Calculated properties

| Crystal | Space group | System | Functional | Remark | Result |
|---|---|---|---|---|---|
| GaAlN2 | P3m1 | - | GGA-PBE | - | hole effective mass (harmonic mean over directions) 0.640 mₑ |
| orthorhombic barium zirconium titanium oxide Ba3ZrTi2O9 | #35 | - | GGA-PBEsol | doubtful | hole effective mass (harmonic mean over directions) 1.299 mₑ |
| monoclinic Ta3SbN4O4 | #8 | - | r2SCAN meta-GGA | doubtful | hole effective mass (harmonic mean over directions) 1.166 mₑ |
| trigonal indium gallium sulfide In3GaS4 | #156 | - | PBE+D3(BJ) | - | hole effective mass (harmonic mean over directions) 0.288 mₑ |
| monoclinic indium gallium oxide InGaO3 | #8 | uniaxial strain ∥ [001]: -0.8% | r2SCAN meta-GGA | - | hole effective mass (harmonic mean over directions) 1.853 mₑ; elastic strain energy 0.370 meV atom⁻¹; uniaxial tensile stress (negative in compression) -1.207 GPa |
| monoclinic WMo3S6Se2 | #6 | uniaxial strain ∥ [010]: -1% | GLLB-SC | - | hole effective mass (harmonic mean over directions) 0.801 mₑ |
| monoclinic scandium tantalum oxide ScTaO4 | #14 | - | r2SCAN+rVV10 | - | hole effective mass (harmonic mean over directions) 1.408 mₑ |
| InGaScAlO6 | R3 | - | GGA-PBEsol | doubtful | hole effective mass (harmonic mean over directions) 2.977 mₑ |
| orthorhombic CaSO4 | #31 | - | GGA-PBE | doubtful | hole effective mass (harmonic mean over directions) 3.861 mₑ |
| rhombohedral yttrium scandium oxide Y3ScO6 | #146 | - | GGA-PBE | doubtful | hole effective mass (harmonic mean over directions) 1.602 mₑ |
| In4P2AsSb | P-4m2 | at 8 GPa | GGA-PBEsol | doubtful: the gap is so narrow that the bands may be inverted | hole effective mass (harmonic mean over directions) 0.076 mₑ |
| Ag5Cl4Br | C2/m | - | GGA-PBEsol | doubtful | hole effective mass (harmonic mean over directions) 0.609 mₑ |
| rhombohedral perovskite LaGaO3 | - | +1.5% (0001) biaxial strain, out-of-plane dimension fixed | GGA-PBEsol | doubtful | hole effective mass (harmonic mean over directions) 1.311 mₑ |
| trigonal gallium aluminum phosphide GaAl2P3 | #156 | - | revPBE+D3(BJ) | - | hole effective mass (harmonic mean over directions) 0.304 mₑ |
| monoclinic Pb4Mg4S7Se | #8 | under biaxial strain of -1% in the (100) plane | GGA-PBEsol | - | hole effective mass (harmonic mean over directions) 0.363 mₑ; elastic strain energy 0.769 meV atom⁻¹; avg. in-plane stress (+ = tension) -0.439 GPa |
| tetragonal lead zirconium titanium oxide Pb2ZrTiO6 | #99 | - | GGA-PBEsol | - | hole effective mass (harmonic mean over directions) 0.512 mₑ |